At the HSE06 level, the (110) surface of NaZn(SO4)F [C2/c, no. 15] (O-terminated, with NaSO beneath, from the bulk band edges) shows an E_vac − E_VBM of 9.1 eV. At the r²SCAN+rVV10 with HSE06 band edges level, P on S's site in RbKS [Pnma] shows a PL FWHM (300 K, hole capture, initial charge -1) of 0.39 eV. According to HSE06, the (001) surface of Cs2Al2O(PO4)2 [P-1, no. 2] (O-terminated, with Cs beneath, from the bulk band edges) has an E_vac − E_VBM of 7.6 eV. At the r²SCAN+rVV10 with HSE06 band edges level, a Ba-on-Zn antisite defect in Ba2ZnSb2 [Ibam, no. 72] (in the growth regime where the defect forms most readily) shows a defect formation enthalpy with the Fermi energy at midgap of 1.82 eV. At the r2SCAN level, substitutional Be on the In site in bixbyite indium(III) oxide (remark: the host may rearrange around Be_In(+1)) shows a (1+/0) CTL above the VBM of 0.24 eV. According to r2SCAN, the (100) surface of ScFe4Si2 [Pnnm] (ending in Sc over Fe) has a vacuum work function of 3.3 eV. At the HSE06 level, the (010) surface of beta-ReCl4 [P2/c] (ending in 2 Cl over 2 Cl, from the bulk band edges) shows an E_vac − E_VBM of 7.5 eV. At the HSE06 level, the (11-20) surface of AuInO2 [R-3m] (ending in AuInO2 over AuInO2, from the bulk band edges) shows an E_vac − E_VBM of 5.0 eV. At the r²SCAN+rVV10 with HSE06 band edges level, substitutional N on the Se site in K2GeSe3 [P-1, no. 2] (2i site at (0.28, 0.96, 0.47)) shows a zero-phonon line for electron capture in charge state 0 of 1.53 eV, a reorganization energy for electron capture by the q = 0 defect of 0.65 eV, a mean phonon energy E_ph for capture of an electron by the 0 charge state of 35 meV, a Huang–Rhys factor (lower bound) for electron capture in the 0 charge state of 18.4, a classical ΔE_b for nonradiative electron capture at charge 0 of 0.30 eV and a PL peak position for radiative electron capture by the 0 charge state of 0.88 eV. At the r2SCAN level, the (0001) surface of BaPd3Sn2 [P6mm, no. 183] (terminated by half a layer of Sn, with Ba beneath) shows a vacuum work function of 3.2 eV. According to r²SCAN+U, the (100) surface of Mg3Fe2O7 [Cmc2_1, no. 36] (O-terminated, with Mg beneath, from the bulk band edges) has an EA of 4.8 eV. According to r2SCAN, the (110) surface of Sc3GaN [Pm-3m, no. 221] (terminated by half a layer of Sc, with ScGaN beneath) has a vacuum work function of 2.7 eV. At the r2SCAN level, the (100) surface of Sc2Nb3Si4 [Pnma] (ending in Si over 4 Sc and, on the other side, ending in Nb3Si2 over Si) shows a mean surface excess energy per unit area of 2.31 J/m^2 and an average isotropic surface stress (positive = tensile) of 1.8 N/m. According to r2SCAN, the (100) surface of CeCr2Si2C [P4/mmm, no. 123] (CeCrC-terminated, with CrSi2 beneath) has a vacuum work function of 3.2 eV. According to r²SCAN+rVV10, the (110) surface of AgGaTeSe [I2_12_12_1, no. 24] (Se-terminated, with AgGa beneath, from the bulk band edges) has an EA of 4.7 eV. At the r²SCAN with HSE06 band edges level, substitutional Zr on the La site in La2ScAlO6 [P2_1/c, no. 14] shows a (1+/0) CTL above the VBM of 4.98 eV, a (1+/0) CTL below the CBM of 0.93 eV, a (0/1-) CTL above the VBM of 5.11 eV, a (0/1-) CTL below the CBM of 0.80 eV, a (1-/2-) CTL above the VBM of 5.64 eV and a (1-/2-) CTL below the CBM of 0.27 eV. According to HSE06, the (110) surface of ordered CuAlSe1.5S0.5 [C2, no. 5] (Cu-terminated, with Se beneath, from the bulk band edges) has an E_vac − E_VBM of 5.8 eV. According to r2SCAN, Sr2Mn3As2O2 [I4/mmm, no. 139] has an average volume per atom of 18 Å³/atom. At the r²SCAN+rVV10 with HSE06 band edges level, substitutional F on the Te site in CsErCdTe3 [Cmcm, no. 63] (8f position, fractional coordinates 0, 0.38, 0.54, synthesis conditions most favouring the defect) (remark: further charges may be stable) shows a defect formation enthalpy with the Fermi energy at midgap of 1.88 eV. According to HSE06, the In vacancy in luzonite-type In0.25Ga0.75P (remark: further charges may be stable) has a (3+/1+) CTL above the VBM of 0.65 eV, a (3+/1+) CTL below the CBM of 1.39 eV, a (1+/2-) CTL above the VBM of 1.01 eV, a (1+/2-) CTL below the CBM of 1.04 eV, a (2-/3-) CTL above the VBM of 1.10 eV and a (2-/3-) CTL below the CBM of 0.95 eV. At the r²SCAN+rVV10 level, silicon monosulfide [Cmc2_1, no. 36] shows an interlayer spacing in the crystal of 6.79 Å and a shortest distance between atoms in adjacent layers of 3.75 Å. At the HSE06 level, the O vacancy in ZnAl10O16 [R3m, no. 160] (9b site (0.19, 0.81, 0.02)) (remark: further charges may be stable) shows a (2+/1+) CTL above the VBM of 3.05 eV, a (2+/1+) CTL below the CBM of 3.36 eV, a (1+/0) CTL above the VBM of 3.36 eV and a (1+/0) CTL below the CBM of 3.05 eV. At the HSE06 level, migration of the Ca_Al–V_Al pair in aluminum oxide (corundum, 4- charge state) (remark: 2 of the search's elastic bands or relaxations gave no result, which could hide a lower path; The guest and the vacancy have formal charges of one sign, so they may repel, and be kept together only by the definition; this method missed its lab check) shows a (0 0 1) in-plane migration barrier of 2.51 eV. At the HSE06 level, C on Si's site next to interstitial F in diamond cubic Si [Fd-3m] shows a (1+/1-) CTL above the VBM of 0.86 eV and a (1+/1-) CTL below the CBM of 0.28 eV. At the r2SCAN level, the (100) surface of type-II clathrate germanium (terminated by 2 Ge, with 4 Ge beneath) shows a surface energy of 1.0 J/m^2. As measured, Ge (phase not stated) has a surface energy of 0.76 J/m² (single crystal, (111) face, 1209 K). At the r²SCAN with HSE06 band edges level, substitutional C on the P site in black zinc diphosphide (on the 4e position, fractional coordinates 0.08, 0.74, 0.89) shows a (0/1-) CTL above the VBM of 0.25 eV and a (0/1-) CTL below the CBM of 1.20 eV. At the r²SCAN+rVV10 with HSE06 band edges level, substitutional Ni on the Mg site in MgHg2Se3 [Imm2, no. 44] shows a number of unpaired spins in charge state +1 of 3 and a number of unpaired spins in charge state 0 of 2. At the r2SCAN level, the (001) surface of CaPdPtGe2 [P4/nmm, no. 129] (Ge-terminated, with 2 Pd beneath) shows a vacuum work function of 4.5 eV. At the r2SCAN level, the (013) surface of SrAu2P4 [Fddd, no. 70] (P-terminated, with P and SrAu2 beneath) shows a surface energy of 0.6 J/m^2. According to r²SCAN+rVV10, the (20-1) surface of Ba3Cu2As4 [C2/m, no. 12] (BaAs-terminated, with As beneath) has an outward relaxation of surface Ba atoms relative to the slab center of -0.16 Å and an outward relaxation of surface As atoms relative to the slab center of -0.19 Å. At the r²SCAN+rVV10 level, the (-111) surface of AsS2 [P-1, no. 2] (AsS-terminated, with S beneath) shows an outward relaxation of surface As atoms relative to the slab center of -0.38 Å and an outward relaxation of surface S atoms relative to the slab center of 0.04 Å. At the r²SCAN with HSE06 band edges level, substitutional Pr on the Na site in RbNa2BO3 [Pmmn, no. 59] (in the growth regime where the defect forms most readily) (remark: further charges may be stable) shows a defect formation enthalpy with the Fermi energy at midgap of 1.25 eV.